* GaAu4Ca2Ge3 (P-4m2, tetragonal), pressure: 8 GPa: HSE06 (remark: doubtful: the average over energy may be far from the value at the Fermi level itself, and can even change the other way) density of states N(E) averaged over approximately EF ± 0.2 eV 0.287 states/eV per atom
* Ni3N (P6322), +1% biaxial strain in the (10-10) plane: vdW-DF2 density of states N(E) averaged over approximately EF ± 0.2 eV 0.603 states/eV per atom
* tetragonal CsO2 (I4/mmm), -1.2% biaxial strain in the (001) plane: PBEsol (remark: doubtful: the average over energy may be far from the value at the Fermi level itself, and can even change the other way) density of states N(E) averaged over approximately EF ± 0.2 eV 2.178 states/eV per atom
* Pd2TaMg (Cmmm, orthorhombic): TM density of states N(E) averaged over approximately EF ± 0.2 eV 0.658 states/eV per atom
* V (Im-3m, cubic), (111) plane strained biaxially by +1%: LDA density of states N(E) averaged over approximately EF ± 0.2 eV 1.794 states/eV per atom, average Fermi velocity 3.963 10⁵ m/s, strain-induced change in total energy -0.371 meV/atom, average of the two in-plane principal stresses (tension taken as positive) -0.339 GPa
* Au2Ti (I4/mmm, tetragonal), (110) plane strained biaxially by +1.5%: AM05 (remark: doubtful: the smearing may have much effect on the result) density of states N(E) averaged over approximately EF ± 0.2 eV 0.710 states/eV per atom, DOS spin polarization near EF 22.07 %, maximum local spin moment 0.219 Bohr magnetons
* Nb3Ti3C4 (P3m1, trigonal): HSE06 density of states N(E) averaged over approximately EF ± 0.2 eV 0.440 states/eV per atom
* ZrCuGa (P63/mmc): revTPSS density of states N(E) averaged over approximately EF ± 0.2 eV 0.772 states/eV per atom
* In4CuIrBa2 (Amm2, orthorhombic): LDA density of states N(E) averaged over approximately EF ± 0.2 eV 0.548 states/eV per atom
* SnCo2Ni5 (I4/mmm, tetragonal): WC density of states N(E) averaged over approximately EF ± 0.2 eV 1.012 states/eV per atom, DOS spin polarization near EF -51.28 %, maximum local spin moment 1.684 Bohr magnetons
* Cu2PtSc2 (I4/mmm, tetragonal): r2SCAN+rVV10 density of states N(E) averaged over approximately EF ± 0.2 eV 0.352 states/eV per atom
* Ag2F3 (R-3c, rhombohedral), R-3 symmetry prior to optimization: HISS (remark: doubtful: the run may have ended in a false, metastable or unconverged electronic or spin state) density of states N(E) averaged over approximately EF ± 0.2 eV 0.298 states/eV per atom
* Ni5AlSe2 (I4/mmm), +2.25% biaxial strain in the (001) plane: LDA density of states N(E) averaged over approximately EF ± 0.2 eV 0.563 states/eV per atom, strain-induced change in total energy 7.338 meV/atom, average of the two in-plane principal stresses (tension taken as positive) 3.524 GPa
* SnGa2BaO6 (P4/mmm, tetragonal): MS-PBEl density of states N(E) averaged over approximately EF ± 0.2 eV 0.360 states/eV per atom
* MnFe4Co2Pd (I4/mmm): PBEsol density of states N(E) averaged over approximately EF ± 0.2 eV 0.841 states/eV per atom, DOS spin polarization near EF -28.73 %, maximum local spin moment 2.758 Bohr magnetons
* A15 AuV3 (Pm-3n, cubic), (111)-plane biaxial strain: +1.5%, cell clamped out of plane: optB88-vdW density of states N(E) averaged over approximately EF ± 0.2 eV 1.820 states/eV per atom
* AlB2-type NbB2 (P6/mmm, hexagonal): HSE12s density of states N(E) averaged over approximately EF ± 0.2 eV 0.290 states/eV per atom, average Fermi velocity 9.798 10⁵ m/s
* Al2Ga2N3As (Cm, monoclinic), constrained to the Ga2Al2N3P lattice: r2SCAN density of states N(E) averaged over approximately EF ± 0.2 eV 0.052 states/eV per atom
* YGe2 (I41/amd), -1% biaxial strain in the (001) plane: BLYP density of states N(E) averaged over approximately EF ± 0.2 eV 0.354 states/eV per atom
* NiHfC2 (P4/nmm, tetragonal): PBEsol density of states N(E) averaged over approximately EF ± 0.2 eV 0.272 states/eV per atom, shear modulus (VRH average) 126.5 GPa, polycrystalline Young's modulus (Hill) 325.6 GPa, C11 401.0 GPa, C12 196.2 GPa, C13 135.5 GPa
* SnPt5Sb (P4/mmm, tetragonal), pressure: 12 GPa: BLYP density of states N(E) averaged over approximately EF ± 0.2 eV 0.403 states/eV per atom
* HfZrTi2N4 (R3m), at 6 GPa: OFR2 density of states N(E) averaged over approximately EF ± 0.2 eV 0.340 states/eV per atom
* PtRhNiAl3 (P4mm), -2.4% uniaxial strain along [110]: BLYP density of states N(E) averaged over approximately EF ± 0.2 eV 0.323 states/eV per atom
* Al4CuCo3 (Pmmm, orthorhombic), constrained to the Rh3CuAl4 lattice: vdW-DF-cx density of states N(E) averaged over approximately EF ± 0.2 eV 0.579 states/eV per atom, DOS spin polarization near EF 6.80 %, maximum local spin moment 0.405 Bohr magnetons
* CoIrRu4 (P3m1, trigonal): vdW-DF2 density of states N(E) averaged over approximately EF ± 0.2 eV 0.913 states/eV per atom, DOS spin polarization near EF -3.17 %, maximum local spin moment 1.263 Bohr magnetons
* SnWS4 (Cm, monoclinic): vdW-DF3-opt2 density of states N(E) averaged over approximately EF ± 0.2 eV 0.332 states/eV per atom
* CoS (I4/m, tetragonal): HSE12 density of states N(E) averaged over approximately EF ± 0.2 eV 0.574 states/eV per atom
* PtYPO (P4/nmm, tetragonal), constrained to the LaPtPO lattice: PBEsol density of states N(E) averaged over approximately EF ± 0.2 eV 0.337 states/eV per atom
* Co4WNb5 (P4/mmm, tetragonal), ε = +1.5% along [001], all other strain components zero: r2SCAN+SOC density of states N(E) averaged over approximately EF ± 0.2 eV 1.117 states/eV per atom
* CrMoV2N4 (P-6m2, hexagonal): HSE06 density of states N(E) averaged over approximately EF ± 0.2 eV 0.346 states/eV per atom
* CdPbSSe (P2/m, monoclinic): PBEsol density of states N(E) averaged over approximately EF ± 0.2 eV 0.155 states/eV per atom
* Ag3Pt6Ru (P3m1, trigonal), constrained to the RuCo6Ag3 lattice: PBEsol density of states N(E) averaged over approximately EF ± 0.2 eV 0.879 states/eV per atom